Calculated properties

Task: estimate the GGA-PBE result for LiAgTa$_2$O$_6$ (space group R3) (-1% biaxial strain in the (0001) plane).
Answer: strain normal to the (0001) plane 0.713 %

Q: What does GGA-PBEsol give for trigonal kalsilite (KAlSiO$_4$) (-1% biaxial strain in the (0001) plane)?
A: The strain normal to the (0001) plane is 0.320 %.

Task: estimate the GGA-PBEsol result for CeZr (space group R$\bar{3}$m) (+1.5% biaxial strain in the (0001) plane).
Answer: strain normal to the (0001) plane -1.099 %

Task: estimate the GGA-PBEsol result for ordered Cd$_{0.2}$Zn$_{0.8}$Se (space group R3m) (-1% biaxial strain in the (0001) plane).
Answer: strain normal to the (0001) plane 0.713 %

Task: estimate the PBE+D3(BJ) result for ordered Hf$_{0.2}$Ti$_{0.8}$Se$_2$ (space group P$\bar{3}$m1) (-0.8% biaxial strain in the (0001) plane).
Answer: strain normal to the (0001) plane 0.368 %

Q: What does GGA-PBEsol give for LiSr$_3$IrO$_6$ (space group R$\bar{3}$c) (+0.5% biaxial strain in the (0001) plane)?
A: The strain normal to the (0001) plane is -0.317 %.

Q: What does GGA-PBEsol give for CdZn$_2$S$_2$Se (space group P3m1) (-1.2% biaxial strain in the (0001) plane)?
A: The strain normal to the (0001) plane is 0.824 %.

Q: What does rev-vdW-DF2 give for HfMoSeTe3 (space group P3m1) (-1% biaxial strain in the (0001) plane)?
A: The strain normal to the (0001) plane is 1.056 %.

Q: What does rev-vdW-DF2 give for WCrTe4 (space group P-6m2) (+1.2% biaxial strain in the (0001) plane)?
A: The strain normal to the (0001) plane is -1.456 %.

Q: What does GGA-PBE give for Ni4AgCuSn2 (space group R-3m) (-0.8% biaxial strain in the (0001) plane)?
A: The strain normal to the (0001) plane is 0.673 %.

Q: What does GGA-PBEsol give for CaHfAs$_2$ (space group R$\bar{3}$m) (+1% biaxial strain in the (0001) plane)?
A: The strain normal to the (0001) plane is -0.847 %.

Q: What does GGA-PBEsol give for CoCuSi$_4$ (space group R$\bar{3}$m) (+4.5% biaxial strain in the (0001) plane)?
A: The strain normal to the (0001) plane is -3.251 %.

Task: estimate the PBE+D3(BJ) result for Mo₂VReS₈ (space group P6̄m2) ((0001) biaxial strain, ε = +2%).
Answer: strain normal to the (0001) plane -0.725 %

Task: estimate the GGA-PBEsol result for MgCd$_3$Zn$_2$Te$_6$ (space group P3m1) (+2% biaxial strain in the (0001) plane).
Answer: strain normal to the (0001) plane -1.406 %

Q: What does GGA-PBEsol give for In2Ga3YN6 (space group P3m1) (+1.5% biaxial strain in the (0001) plane)?
A: The strain normal to the (0001) plane is -1.045 %.

Task: estimate the rev-vdW-DF2 result for ScGe$_2$SbTe$_5$ (space group P3m1) (-2% biaxial strain in the (0001) plane).
Answer: strain normal to the (0001) plane 1.626 %

Task: estimate the GGA-PBE result for Li2NbBiO6 (space group R-3) (+3% biaxial strain in the (0001) plane).
Answer: strain normal to the (0001) plane -2.902 %

Q: What does PBE+D3(BJ) give for Mo2S3Se (space group P-3m1) (+1% biaxial strain in the (0001) plane)?
A: The strain normal to the (0001) plane is -0.347 %.

Task: estimate the PBE+D3(BJ) result for β-GaS (+2% biaxial strain in the (0001) plane).
Answer: strain normal to the (0001) plane -1.120 %

Task: estimate the GGA-PBE result for hexagonal WSi$_2$ (space group P6$_2$22) (+2.4% biaxial strain in the (0001) plane).
Answer: strain normal to the (0001) plane -1.574 %

Task: estimate the GGA-PBEsol result for NiAl6 (space group R-3m) (-2.4% biaxial strain in the (0001) plane).
Answer: strain normal to the (0001) plane 1.651 %

Q: What does GGA-PBE give for MgZn4O5 (space group R3m) (+1.5% biaxial strain in the (0001) plane)?
A: The strain normal to the (0001) plane is -1.113 %.

Task: estimate the GGA-PBE result for MnZrO3 (space group R3c) (-1% biaxial strain in the (0001) plane).
Answer: strain normal to the (0001) plane 1.044 %

Q: What does GGA-PBEsol give for Zr$_2$Ta$_3$C$_5$ (space group R$\bar{3}$m) (-1.2% biaxial strain in the (0001) plane)?
A: The strain normal to the (0001) plane is 0.794 %.

Q: What does PBE+D3(BJ) give for Hf2TiS3Se3 (space group P3m1) (+1.2% biaxial strain in the (0001) plane)?
A: The strain normal to the (0001) plane is -0.499 %.

Task: estimate the GGA-PBE result for MgCd$_3$Zn$_2$S$_6$ (space group P3m1) (+1% biaxial strain in the (0001) plane).
Answer: strain normal to the (0001) plane -0.734 %

Q: What does PBE+D3(BJ) give for W3MoS8 (space group P-6m2) (-4.5% biaxial strain in the (0001) plane)?
A: The strain normal to the (0001) plane is 1.578 %.

Task: estimate the GGA-PBEsol result for Al$_2$NP (space group P3m1) (+1% biaxial strain in the (0001) plane).
Answer: strain normal to the (0001) plane -0.509 %

Task: estimate the r²SCAN result for Ti$_3$Nb$_3$Al$_2$C$_4$ (space group P$\bar{3}$m1) (-1% biaxial strain in the (0001) plane).
Answer: strain normal to the (0001) plane 0.599 %

Q: What does GGA-PBEsol give for Li$_3$Ni$_3$TeO$_8$ (space group R$\bar{3}$m) (-0.8% biaxial strain in the (0001) plane)?
A: The strain normal to the (0001) plane is 0.429 %.

Q: What does LDA give for Co7Ge4 (space group P-6m2) (+1.5% biaxial strain in the (0001) plane)?
A: The strain normal to the (0001) plane is -1.075 %.

Q: What does PBE+D3(BJ) give for In2SeS (space group P-3m1) (-0.5% biaxial strain in the (0001) plane)?
A: The strain normal to the (0001) plane is 0.345 %.